Computed values

* Mo6NaCl13 in P-1, no. 2: r2SCAN+U+rVV10 nearest-neighbour Mo–Cl distance 2.41 Å, nearest-neighbour Na–Cl distance 2.66 Å
* Sr3Al2Ge2 in Immm: r²SCAN nearest-neighbour Al–Ge distance 2.55 Å, nearest-neighbour Sr–Al distance 3.33 Å
* Fe2IrO6 in P42/mnm: r2SCAN+U nearest-neighbour Ir–O distance 1.88 Å, nearest-neighbour Fe–O distance 1.95 Å
* AlNi7As2 in I4/mmm, no. 139: r²SCAN nearest-neighbour Ni–As distance 2.32 Å, nearest-neighbour Ni–Al distance 2.50 Å, nearest-neighbour spacing d(Ni–Ni) 2.50 Å
* MnCoO4 in Pmc21, no. 26: r2SCAN+U+rVV10 nearest-neighbour Co–O distance 1.87 Å, nearest-neighbour Mn–O distance 1.90 Å
* TiInSbO6 in P-31c, no. 163: r²SCAN nearest-neighbour Ti–O distance 1.96 Å, nearest-neighbour Sb–O distance 1.98 Å, nearest-neighbour In–O distance 2.20 Å
* GaZnIrSr in R3m, no. 160: r²SCAN nearest-neighbour Ir–Ga distance 2.51 Å, nearest-neighbour Ir–Zn distance 2.62 Å, nearest-neighbour Sr–Zn distance 3.10 Å
* GaInBa3Si2 in Imm2, no. 44: r²SCAN nearest-neighbour Ga–Si distance 2.56 Å, nearest-neighbour In–Ga distance 2.65 Å, nearest-neighbour In–Si distance 2.67 Å, nearest-neighbour Ba–Ga distance 3.46 Å, nearest-neighbour Ba–Si distance 3.50 Å
* Na3PtPu3S8 in R-3m: r²SCAN nearest-neighbour Pt–S distance 2.46 Å, nearest-neighbour Pu–S distance 2.77 Å, nearest-neighbour Na–S distance 2.89 Å
* Co2CuLi2O6 in C2/m, no. 12: r2SCAN+U nearest-neighbour Cu–O distance 1.85 Å, nearest-neighbour Co–O distance 1.87 Å, nearest-neighbour Li–O distance 2.07 Å
* GaNi5Mn2 in I4/mmm, no. 139: r²SCAN nearest-neighbour Ni–Ga distance 2.48 Å, nearest-neighbour spacing d(Ni–Ni) 2.48 Å, nearest-neighbour Mn–Ni distance 2.53 Å
* Ba2MnPtO6 in P-3m1: r2SCAN+U nearest-neighbour Mn–O distance 1.91 Å, nearest-neighbour Pt–O distance 2.02 Å, nearest-neighbour Ba–O distance 2.86 Å
* ScAgBaSe3 in P21/m, no. 11: r2SCAN+rVV10 nearest-neighbour Ag–Se distance 2.61 Å, nearest-neighbour Sc–Se distance 2.69 Å, nearest-neighbour Ba–Se distance 3.22 Å
* Sm6TcO12 in R-3: r²SCAN nearest-neighbour Tc–O distance 1.94 Å, nearest-neighbour Sm–O distance 2.25 Å
* Al5Rh6Mg in Immm, no. 71: r²SCAN nearest-neighbour Rh–Al distance 2.57 Å, nearest-neighbour Mg–Rh distance 2.62 Å
* Na9Sn4 in P63/mmc: r²SCAN nearest-neighbour spacing d(Sn–Sn) 2.81 Å, nearest-neighbour Na–Sn distance 3.13 Å, nearest-neighbour spacing d(Na–Na) 3.19 Å
* PtVSi in Pnma, no. 62: r²SCAN nearest-neighbour Pt–Si distance 2.35 Å, nearest-neighbour V–Si distance 2.59 Å
* La5AsP4 in Immm, no. 71: r2SCAN+rVV10 nearest-neighbour La–P distance 3.02 Å, nearest-neighbour La–As distance 3.04 Å
* SnGaY4 in C2/c, no. 15: r²SCAN nearest-neighbour Y–Ga distance 3.00 Å, nearest-neighbour Y–Sn distance 3.20 Å
* TiZr2Sc6 in P42/mnm, no. 136: r²SCAN nearest-neighbour Sc–Zr distance 3.10 Å, nearest-neighbour Sc–Ti distance 3.14 Å
* Zn9Cu2Ba in I41/amd, no. 141: r²SCAN nearest-neighbour Cu–Zn distance 2.52 Å, nearest-neighbour Ba–Zn distance 3.36 Å
* Li2PbCuF8 in Cmmm: r2SCAN+U nearest-neighbour Cu–F distance 1.86 Å, nearest-neighbour Li–F distance 1.97 Å, nearest-neighbour Pb–F distance 2.03 Å
* Pt5GeAs in P4/mmm, no. 123: r²SCAN nearest-neighbour Pt–As distance 2.54 Å, nearest-neighbour Pt–Ge distance 2.78 Å
* Ni7Na2O14 in P-1, no. 2: r2SCAN+U nearest-neighbour Ni–O distance 1.84 Å, nearest-neighbour Na–O distance 2.39 Å
* AgPd3Y4 in Pmm2, no. 25: r²SCAN nearest-neighbour Y–Pd distance 2.85 Å, nearest-neighbour Pd–Ag distance 2.90 Å
* AlBaBrCl4 in C2/m, no. 12: r2SCAN+rVV10 nearest-neighbour Al–Cl distance 2.12 Å, nearest-neighbour Ba–Br distance 3.09 Å
* SnPd9V2 in P4/mmm, no. 123: r²SCAN nearest-neighbour V–Pd distance 2.72 Å, nearest-neighbour spacing d(Pd–Pd) 2.74 Å, nearest-neighbour Pd–Sn distance 2.77 Å
* Co5MnHf2B2 in P4/mbm, no. 127: r²SCAN nearest-neighbour Co–B distance 2.09 Å, nearest-neighbour Hf–B distance 2.51 Å, nearest-neighbour Mn–Co distance 2.52 Å
* MnTl2GeTe4 in I-42m, no. 121: r2SCAN+rVV10 nearest-neighbour Ge–Te distance 2.62 Å, nearest-neighbour Mn–Te distance 2.75 Å, nearest-neighbour spacing d(Tl–Tl) 3.47 Å
* MgAgBr3 in P-31m, no. 162: r2SCAN+rVV10 nearest-neighbour Ag–Br distance 2.59 Å, nearest-neighbour Mg–Br distance 2.68 Å
* RuFeY in Imma, no. 74: r²SCAN nearest-neighbour spacing d(Fe–Fe) 2.61 Å, nearest-neighbour Fe–Ru distance 2.63 Å, nearest-neighbour Y–Fe distance 3.07 Å
* PaSc3Cs3Se8 in R-3m, no. 166: r2SCAN+rVV10 nearest-neighbour Sc–Se distance 2.74 Å, nearest-neighbour Pa–Se distance 2.86 Å, nearest-neighbour Cs–Se distance 3.56 Å